Computed values

orthorhombic Cu3Ba2P in Pmm2 by DFT-PBEsol => resistivity at 300 K 31.6 μΩ cm